DFT results

1. LiV2(PO4)3 (P21/c): r2SCAN+U V 3d orbital occupancy per atom 2.9, occupied V 3d band center relative to the valence band maximum -3.74 eV, P 3p orbital occupancy per atom 1.0, occupied P 3p band center relative to the valence band maximum -6.14 eV, O 2p orbital occupancy per atom 5.0, occupied O 2p band center relative to the valence band maximum -3.90 eV